Simulation summary

With PBEsol + Kubo-Greenwood, we obtain for the amorphous phase of Ru65Al35 (melt-quenched, static structure) (remark: the same calculation in r2SCAN missed its lab check on glasses; a learned potential made the glass) a ρ_res of 150 μΩ-cm.

Calculations on an Au_Si center in Si (silicon) (total spin moment of 2 μB in the +1 charge state and 1 μB in the 0 charge state) with HISS (remark: the spin is unsure; such barriers missed their lab check, and real ones can be far lower) yield a Marcus barrier height for electron trapping at the defect with charge +1 of 1.43 eV and a Marcus activation energy for hole capture by the defect in charge state 0 of 0.11 eV.

Calculations on the splitting of the Si–Si linkage in SiH(SiH3)2-SiH3 (a molecular model of silicon) by the combined action of HF and H3O⁺ in water (direct mechanism without adduct formation, not the lowest-energy route found, 3 extra explicit waters, 1 mol L⁻¹ pre-associated etchant) with LC-ωPBE-D3(BJ)/SMD//B3LYP-D4 (remark: this method missed its lab check) yield an activation free energy at 25 °C (largest rise from the reactants or any earlier minimum) of 162.3 kJ mol⁻¹.

With DFT-PBEsol, we obtain for the band of the N-N stretch of NH2 bonded to Hf and N (mixed with the wag of NH2 bonded to Hf and N; one mode per cell) at the reacting site after the step O-HfCl3* + N2H4 → O-HfCl2(NHNH2)* + HCl (earlier: HfCl4 binds at O-H and loses Cl as HCl) on α-cristobalite SiO2(101) with 4.9 single silanols per nm² (1.6 nm² cell) (remark: not checked against measurements; the product may have lower forms; rough, from few k-points) an in-plane infrared intensity Ix + Iy per cell of 25 km/mol.